{"formula": "non-crystalline In–Ga–Zn oxide with [In]:[Ga]:[Zn] = 4:2:3", "case": "O atom (bonded to 1 In, 1 Ga and 1 Zn; 3.12 Å from the defect) at an O vacancy holding one H (charge +1; as H on metal; the missing O was bonded to 2 In and 2 Zn; nearest metals Zn at 1.8 Å, Zn at 1.9 Å, In at 2.0 Å, In at 2.6 Å and In at 3.7 Å)", "xc": "HSE06 on r²SCAN geometries", "remark": "such values missed their lab check; a learned potential made the glass", "electric quadrupole coupling constant C_Q of the O-17 nucleus [MHz]": 4.79}
{"formula": "InGaZnO4 in the amorphous state", "case": "O atom (bonded to 1 In and 2 Ga; to 1 In, 1 Ga and 1 Zn without the defect; 2.71 Å from the defect) at interstitial H (charge -1; as H on metal; nearest metals Zn at 1.7 Å, In at 1.9 Å, Zn at 2.6 Å, Zn at 3.4 Å and Ga at 3.4 Å)", "xc": "LAK on r²SCAN geometries", "remark": "such values missed their lab check; a learned potential made the glass; usually not the lowest form at this charge", "electric quadrupole coupling constant C_Q of the O-17 nucleus [MHz]": 3.57}
{"formula": "amorphous In-Ga-Zn oxide (In:Ga:Zn = 1:3:2)", "case": "O atom (bonded to 2 Ga and 1 Zn; 2.63 Å from the defect) at an O vacancy holding one H (charge -1; as H on metal; the missing O was bonded to 1 In, 1 Ga and 1 Zn; nearest metals Zn at 1.5 Å, Ga at 1.6 Å, In at 2.4 Å, Ga at 3.1 Å and Zn at 3.3 Å)", "xc": "LAK on r²SCAN geometries", "remark": "such values missed their lab check; a learned potential made the glass; the structure isn't a minimum in HSE06; metals trap two of the electrons, and in HSE06 such forms are almost never as stable as charge +1", "electric quadrupole coupling constant C_Q of the O-17 nucleus [MHz]": 3.98}
{"formula": "non-crystalline In–Ga–Zn oxide with [In]:[Ga]:[Zn] = 1:3:6", "case": "O atom (bonded to 1 In, 1 Ga and 1 Zn; 2.18 Å from the defect) at interstitial H (charge +1; as a hydroxyl; nearest metals Zn at 2.5 Å, Zn at 2.5 Å, Zn at 2.5 Å, In at 2.6 Å and Zn at 3.1 Å)", "xc": "HSE06 on r²SCAN geometries", "remark": "such values missed their lab check; a learned potential made the glass", "electric quadrupole coupling constant C_Q of the O-17 nucleus [MHz]": 5.73}